First-principles data

compound; space group; case; method; remark; number of unpaired electrons in the +2 charge state; number of unpaired electrons in the +1 charge state; number of unpaired electrons in the -1 charge state; number of unpaired electrons in the -2 charge state; number of unpaired electrons in the -3 charge state
Cu2ZnSiSe2S2; C2; Si vacancy; r2SCAN with HSE06 band edges; further charges may be stable; 0.00; 1; 3; 0.00; 1